crystal  symmetry  functional  elastic tensor component C44 [GPa]  elastic tensor component C55 [GPa]  elastic tensor component C66 [GPa]  elastic tensor component C15 [GPa]  elastic tensor component C25 [GPa]  elastic tensor component C35 [GPa]
Mn2TeSe3  Pm  r²SCAN+rVV10  12.0  11.3  33.8  6.9  -6.9  0.1